{"formula": "H interstitial near the o-Hf₀.₅Zr₀.₅O₂(100)/a-SiO₂ interface", "case": "amorphous SiO₂ layer, 0.9 Å away from interface 1, bonded to 1 oxygen when the charge is +1 and to 1 silicon when it is -1", "xc": "DFT-HSE06", "remark": "one site in one model; this method missed its lab check", "(+1/-1) charge transition level above the VBM of orthorhombic Hf₀.₅Zr₀.₅O₂ [eV]": 4.04, "transition level below conduction band of orthorhombic Hf0.5Zr0.5O2 (+1/-1) [eV]": 1.53, "ε(+1/-1) − E_VBM, a-SiO₂ [eV]": 4.58, "thermodynamic transition level (+1/-1), energy below the conduction band minimum of amorphous SiO₂ [eV]": 2.89}